dissociation of adsorbed SiBr3N(CH3)2 into adsorbed N(CH3)2 and SiBr3 on Si-terminated hexagonal MoSi2(10-11)
functional: harmonic transition-state theory on r2SCAN+rVV10//rev-vdW-DF2
remark: the same calculation in rev-vdW-DF2 missed its lab check on barriers; a lower path, on which other bonds change too, may exist
log₁₀ of the forward rate constant k_f (s⁻¹) at 200 °C: -3.0
log₁₀ of the forward rate constant k_f (s⁻¹) at 300 °C: -0.2
log₁₀ of the forward rate constant k_f (s⁻¹) at 400 °C: 1.8
log10 of the reaction probability per incident gas molecule at 300 °C: -12.2

reaction Ru(chd)(CO)3* → Ru(cyclo[CH2CHCHCHCHCH])(CO)3* + H* on Ru(0001) precovered with 3.8 NH per nm², 1.59 nm² cell, chd: 1,3-cyclohexadiene
functional: optB88-vdW//rev-vdW-DF2
remark: the same calculation in rev-vdW-DF2 missed its lab check on clean surfaces' barriers
E_a from the adsorbed reactant: 0.74 eV
transition-state energy relative to the gas-phase reactant: -2.26 eV
transition-state destabilisation relative to the clean surface, both energies referenced to the gas (positive = less stable): 0.60 eV

AlN(0001) with θ(NH2) = 0.75 and θ(NH3) = 0.25 per top-layer Al atom, aniline adsorbed, 1.00 nm² cell, gas at 10 Pa
functional: transition-state theory on r2SCAN+rVV10
remark: not checked against measurements; the polar slab has an unscreened field
log10 of the equilibrium fractional coverage by the intact molecule at 250 °C, ignoring reactions: -7.0

O/fcc Ir(111) (ordered, one O atom per 1×1 cell), primitive surface cell
functional: r2SCAN + Boltzmann transport
remark: this method missed its lab check; the layer's order was imposed; the layer has no moiré or disorder to scatter from
surface diffuseness 1 − p (0 = fully specular): 0.495
thickness-normalised excess resistivity Δρ·d for one surface of a thick film: 2.90 μΩ cm nm

adsorbed CH2CHCCH on the Si-terminated (011) facet of IrSi (axes chosen so that b < a < c)
functional: rev-vdW-DF2
remark: this method missed its lab check on binding energies
Gibbs adsorption energy within the harmonic approximation at 200 °C and 10 Pa: -1.31 eV
Gibbs adsorption energy within the harmonic approximation at 300 °C and 10 Pa: -0.99 eV
Gibbs adsorption energy within the harmonic approximation at 400 °C and 10 Pa: -0.68 eV

OH-terminated amorphous HfO2 (6.7 OH nm⁻²), reaction [I]* + Hf(NMe2)4 → NMe2* + [I]Hf(NMe2)3 (Hf(NMe2)4 = tetrakis(dimethylamido)hafnium) at a full inhibitor layer of iodoethane (bound by EtI → C2H5* + I*; 1.7 per nm²), 1.19 nm² cell, gas at 10 Pa
functional: transition-state theory on ωB97M-V//r2SCAN+rVV10
remark: not checked against measurements; crowded by its periodic images; from a constrained structure, not a true saddle; one patch of a glass that a learned potential made; the constraint may raise the top; with estimated vibrations
log10 of the rate constant from the adsorbed state in s⁻¹ at 250 °C: 7.8

splitting of molecularly adsorbed Si2 into 2 Si adatoms on Al/Sc-terminated Al3Sc(111)
functional: harmonic transition-state theory on optB88-vdW//rev-vdW-DF2
remark: the same calculation in rev-vdW-DF2 missed its lab check on barriers; the saddle has no imaginary mode on a rigid slab; the barrier may be too low, as DFT didn't follow the whole path
log₁₀ of the forward rate constant k_f (s⁻¹) at 200 °C: 11.3
log₁₀ of the forward rate constant k_f (s⁻¹) at 300 °C: 11.5
log₁₀ of the forward rate constant k_f (s⁻¹) at 400 °C: 11.7
log10 k_b (s⁻¹ per site, unit coverages) at 300 °C: 6.0

elemental silicon, Ga_Si–C_i center, net spin 0 μB at charge +1 and 1 μB at charge 0, in a metastable form at charge 0
functional: r2SCAN + one-dimensional multiphonon theory with HSE06 coupling
remark: it has rearranged away from the named sites; one vibration describes it poorly; the carrier changes its orbital on the way; from an extrapolated curve; near or past the s-wave limit, so it only shows fast capture; such values missed their lab check badly, and real capture can be far faster
σ_n (direct multiphonon, 300 K, q = +1): 5.3e-14 cm²

amorphous phase of In-Ga-Zn-O with 3:1:2 cation stoichiometry, In atom (bonded to 5 O; 2.76 Å from the defect) at interstitial H (charge -1; as a hydroxyl; nearest metals Zn at 2.3 Å, Zn at 2.5 Å, In at 2.8 Å, In at 2.8 Å and Zn at 2.9 Å)
functional: LAK on r2SCAN geometries
remark: such values missed their lab check, which had only other elements; a learned potential made the glass; it may ionize in a larger cell; metals trap two of the electrons, and in HSE06 such forms are almost never as stable as charge +1
¹¹⁵In quadrupole coupling C_Q (eQV_zz/h): 179 MHz

IGZO (R3m), Be_In defect, ordered model, charge -1, Be relaxed off the site
functional: r²SCAN
on-site IFC of Be (softest axis): 6.3 eV/Å²
middle eigenvalue of the on-site force-constant matrix of Be: 14.2 eV/Å²
Be self-force constant along the stiffest principal axis: 14.2 eV/Å²

antiferrodistortive strontium titanium trioxide, Mg_Ti defect, charge -1, spin 1/2, about C1 symmetry, nucleus: O with 2 Ti at 1.98 to 2.11 Å and 3 Sr at 2.68 to 2.79 Å, 2.38 Å from the atom with the most spin
functional: HSE06
remark: this charge is never the stable one; some of the distortion may be the host's own
atomic p spin population ρ_p (PAW sphere): 0.368 electrons

amorphous In-Ga-O with In:Ga = 3:1, In atom (bonded to 5 O; to 6 O without the defect; 3.64 Å from the defect) at an O vacancy holding one H (charge +1; as H on metal; the missing O was bonded to 2 In and 1 Ga; nearest metals Ga at 1.8 Å, In at 2.6 Å, In at 2.6 Å, Ga at 2.9 Å and In at 3.6 Å)
functional: r²SCAN
remark: such values missed their lab check, which had only other elements; a learned potential made the glass; the sign means little, as η is near 1
¹¹⁵In quadrupole coupling C_Q (eQV_zz/h): 287 MHz
asymmetry parameter η of the electric field gradient tensor: 0.91

dissociation of adsorbed SiBr2Cl2 into SiBr2Cl* and Cl* on Si-terminated TaSi2(10-12)
functional: harmonic transition-state theory on rev-vdW-DF2
remark: this method missed its lab check on barriers
log₁₀ of the forward rate constant k_f (s⁻¹) at 200 °C: 6.3
log₁₀ of the forward rate constant k_f (s⁻¹) at 300 °C: 7.3
log₁₀ of the forward rate constant k_f (s⁻¹) at 400 °C: 8.1
log10 k_b (s⁻¹ per site, unit coverages) at 300 °C: -3.4
log10 of the reaction probability per incident gas molecule at 300 °C: -5.9

dissociation of adsorbed AlClF into AlCl* and F* on Al-terminated Al3Ta(110)
functional: RPBE//rev-vdW-DF2
remark: this method puts whole depositions too far uphill
reaction energy at infinite separation of the adsorbed species: 0.64 eV

gas-phase ion-pair formation e⁻ + PdCp(allyl) → Pd(allyl)⁺ + Cp⁻ + e⁻
functional: ωB97M-V//ωB97X-D3(BJ)
remark: not checked against measurements
0 K thermochemical threshold energy: 7.59 eV

dissociation of adsorbed SiH3Br into SiH3* and Br* on Si-terminated NbSi2(10-12)
functional: RPBE//rev-vdW-DF2
remark: it probably has a faster way to split
E_a from the adsorbed reactant: 0.14 eV
transition-state energy relative to the gas-phase reactant: -0.09 eV

a shorted capacitor of wurtzite AlN (0001) between MoSi2(110) electrodes, 8 cation planes thick, tetragonal MoSi2 strained to fit the film, abrupt single-domain model, polarized from bottom to top, with one N moved from the film's outermost layer into the electrode at the top interface, one per 75 Å², neutral cell
functional: r2SCAN+rVV10
remark: not checked against measurements; an electrode reconstructed; includes the electrode's rearranging
ΔE for N transfer (film → electrode): 4.85 eV

α-cristobalite SiO2(101) terminated by 4.9 non-geminal single silanol groups per nm², reaction O-HfBr3* + H → O-HfBr2* + HBr (ligand's removal by a hydrogen atom; following O-H* + HfBr4 → O-HfBr3* + HBr; the grafted Hf is bonded to one O and one OH of the surface), 1.63 nm² cell
functional: transition-state theory on RPBE//r2SCAN+rVV10
remark: not checked against measurements; a lower path may exist; the products lie above the transition state
lg(r/s⁻¹) per free surface site, gas → TS, 1 Torr, 100 °C: -3.7
lg(r/s⁻¹) per free surface site, gas → TS, 1 Torr, 200 °C: -1.8
lg(r/s⁻¹) per free surface site, gas → TS, 1 Torr, 300 °C: -0.7
lg(r/s⁻¹) per free surface site, gas → TS, 1 Torr, 400 °C: 0.2

dissociation of adsorbed RuCl3 into RuCl2* and Cl* on Al-terminated RuAl(100)
functional: optB88-vdW//rev-vdW-DF2
remark: the same calculation in rev-vdW-DF2 missed its lab check; a bond is so stretched that an adsorbate may be little more than its pieces
E_a from the adsorbed reactant: 0.01 eV

S at a Σ = 5 (001) twist boundary in fcc Cu, one solute atom per 0.64 nm²
functional: GGA-PBEsol
remark: the same calculation in r2SCAN missed its lab check
solute segregation energy to the lowest-energy site from a substitutional site in bulk Cu (negative if bound): -0.64 eV

a free-standing (111) film of 5 cation layers cut from monoclinic (P21/c) ZrO2, with 3 NH3 taken up on each face per 49 Å² cell
functional: r2SCAN on r2SCAN+rVV10 geometries
remark: not checked against measurements; sensitive to the arrangement of H
absolute electrostatic potential energy difference between the vacuum regions on either side of the slab: 0.00 eV

gas-phase dissociative ionization e⁻ + SnMe(OMe)2 → SnMe(OMe) + OCH3⁺ (rearranged) + 2 e⁻
functional: B2GP-PLYP-D3(BJ)//ωB97X-D3(BJ)
remark: not checked against measurements
0 K thermochemical threshold energy: 8.96 eV

α-AlF3(11-20), reaction Al(CH3)3* → Al vacancy + Al(CH3)3(g) at a top Al atom (originally bonded to 5 F), 1.39 nm² cell
functional: r2SCAN+rVV10
remark: not checked against measurements; a state may be metastable; includes a rearrangement of the surface
energy change on desorption of the etch product: 2.24 eV

thermal ALD of Mo on Mo(110) from MoOCl3, then SiH(CH3)3, doses: 10 Pa for 2 s then 100 Pa for 10 s, with 5 s purges
functional: a mean-field microkinetic model on optB88-vdW//rev-vdW-DF2 (worse than guessing on published processes)
remark: this model missed its lab check; saturation is unsure, as dense layers rebuild the surface; no growth of Mo, with solid C favoured; that may be false, as this functional puts deposition too far uphill; not yet steady; the outcome rests on a by-product's vapour pressure, which is very unsure
net number of Mo atoms deposited per unit area per cycle at 100 °C: 0.00 atoms/nm²